Computed values

intermetallic La₅Ni₂Al₃ (Cmcm); r2SCAN with the coupling to phonons; Sommerfeld coefficient γ in r2SCAN: 41.26 mJ/(mol K²)
Cu2 Gd2 La1 O10 Sr1 Ta1 (P1̄); r2SCAN+U; shear modulus: 64 GPa; Young's modulus: 167 GPa
RbCoMnO4 (P21/m); r2SCAN+U; shear modulus: 43 GPa; Young's modulus: 112 GPa
Sc₆RuSe₂ (scandium ruthenium selenide) (P6̄2m); GGA-PBEsol; energy of formation: -0.9 eV per atom
As1 Sc2 Te1 (P6₃/mmc); r2SCAN+rVV10; plasma frequency along a: 3.96 eV; plasma frequency along b: 3.96 eV; plasma frequency along c: 1.12 eV; highest plasma frequency of any direction: 3.96 eV
MgCd₃Sb₈ (magnesium cadmium antimonide) (C222), temperature: 600, bands: hse06, carriers: holes, doping: 19; AMSET without the carriers' screening of phonons (r2SCAN's bands fitted to HSE06's, with spin-orbit coupling); rate at which polar phonons scatter holes in the pure crystal at 600 K: 75.5 per ps; Seebeck coefficient with 10¹⁹ holes per cm³ at 600 K by AMSET: 434 μV/K
Ta₃NbS₈ (tantalum niobium sulfide) (Imm2); vdW-DF-cx; density: 6.60 g/cm³; energy above competing phases: 2 meV/atom; states at Fermi level: 0.77 per eV per atom
Na₄Li₈Sn₃Sb (sodium lithium tin antimonide) (R3m); r²SCAN; volume: 21 Å³ per atom